Formula & Symmetry & System & Method & Remark & Result \\
\hline
BMg$_2$Ni$_3$ & R$\bar{3}$m & Pt$_\text{Ni}$ defect, on 1 of 12 sublattice sites & DFT-HSE06 & - & substitutional energy -1.1 eV \\
N$_5$Ta$_4$ & I4/m & Ca$_\text{Ta}$ defect, dopant: Ca, 25% & DFT-PBEsol & doubtful: this method may have relaxed the cell to another structure than the given one & DOS within ~0.4 eV of E$_F$ 0.262 states/eV per atom \\